At the DD-PBE0 level, O interstitial in amorphous In-Zn-O (In:Zn = 1:3) (at a site where it rests at charge 0 as a peroxide ion, with O bonded to Zn at 1.94 Å, In at 2.17 Å, and O bonded to Zn at 1.98 Å, In at 2.24 Å, In at 2.63 Å) (remark: a learned potential made the glass; not checked against measurements, and a related check on crystals missed; one site in one model; includes a lasting rearrangement of the glass) shows a (-2/0) transition level below the conduction band of 0.94 eV and a (-2/0) transition level above the valence band of 1.91 eV.
At the optB88-vdW//rev-vdW-DF2 level, Al(CH3)2Cl_ads on tungsten (110) (remark: the same calculation in rev-vdW-DF2 missed its lab check on binding energies; some starts fell apart, so it may be short-lived) shows a ΔG_ads (harmonic approximation, 200 °C, 10 Pa) of -0.67 eV, a ΔG_ads (harmonic approximation, 300 °C, 10 Pa) of -0.39 eV and a ΔG_ads (harmonic approximation, 400 °C, 10 Pa) of -0.12 eV.
According to HSE06 on r2SCAN geometries, an O atom (bonded to 2 In and 1 Ga at 1.85 to 2.06 Å) in amorphous InGaZnO4 of low density (5.24 g/cm³) (defect-free, quenched sample 2) (remark: such values missed their lab check; a learned potential made the glass) has an oxygen-17 quadrupolar coupling C_Q of 5.38 MHz.
At the RPBE ΔSCF on r2SCAN+rVV10 geometries level, an O atom (in C8H10O2Ru; bonded to C; one of 2 alike) of the adsorbed product of the step Ru(dmbd)(CO)3 → Ru(dmbd)(CO)2* + CO* (dmbd = 2,3-dimethylbutadiene) on uncovered (111) face of rhodium (coverage 1.01 per nm²) (remark: its lab check passed, but had no case like this; the product may have lower forms) shows an O 1s binding energy (referenced to the Fermi level, calibrated to one measured line) of 530.92 eV.
At the r2SCAN with semicore states level, an O atom (bonded to 2 Ga and 1 Zn at 1.86 to 1.94 Å) in amorphous Ga-Zn oxide (Ga:Zn = 5:1) (defect-free, quenched sample 2) (remark: such values missed their lab check; a learned potential made the glass) shows an oxygen-17 quadrupolar coupling C_Q of 5.64 MHz.
According to RPBE//r2SCAN+rVV10, the reaction Ge-H* + MoO2Cl2 → Ge-MoO2Cl* + HCl (ligand exchange on a hydrogen-ended surface) on dimerized Ge(100)-(2×1), θ(H) = 1 ML, one H on every dimer atom (1.28 nm² cell) (remark: not checked against measurements) has an Ea from the adsorbed state of 1.28 eV, a transition state energy with respect to the isolated reactants of 1.67 eV, a reverse activation barrier measured from the adsorbed final state of 0.65 eV and an overall energy barrier including desorption (largest rise from any state to a later one) of 1.67 eV.
At the r2SCAN level, C at the Σ9 (221)[1-10] symmetric tilt grain boundary in bcc Mo (one solute atom per 0.89 nm²) (remark: only its sign was checked against measurements) shows a ΔW_sep per solute atom (Rice-Wang), solute at the most stable site of either fracture surface, negative for embrittlement of 0.54 eV and a solute-induced change in work of separation, with the solute at its most stable site on either fracture surface of 0.10 J/m².
At the r2SCAN+rVV10 level, the reaction Hf-O + H2O → Hf-OH + H-O of one molecule with one Hf-O bond in amorphous HfSiO4 network (at one 2.07 Å bond picked as typical, with the attacked Hf bonded to 6 O, and the leaving O to 3 Hf at angles of 98° and 138° to the bond, at the transition state) (remark: a learned potential made the glass; other bonds change too; the attacked bond doesn't fully break) shows a ν_imag (rest of the glass frozen) of 786 cm^-1, a Hf–O distance (attacked atom to leaving atom) of 2.14 Å, a distance between the attacked Hf and the O of the molecule of 2.38 Å, an interatomic distance between the reacting molecule's O and the migrating H of 1.28 Å and a separation between the departing oxygen and the hydrogen being transferred of 1.19 Å.